Computed values

When Pd6ZnAl (space group P4/mmm) is calculated with r²SCAN, the modulus of elasticity in shear is 42.1 GPa, the elastic modulus is 117 GPa, the Poisson coefficient is 0.39, the ρ is 10.5 g cm⁻³, the bulk modulus of elasticity is 176 GPa and the universal anisotropy is 2.6. When LiPN2 (space group I-42d) is calculated with r²SCAN, the modulus of elasticity in shear is 107 GPa, the elastic modulus is 258 GPa, the Poisson coefficient is 0.20, the ρ is 2.95 g cm⁻³, the bulk modulus of elasticity is 145 GPa and the universal anisotropy is 1.5.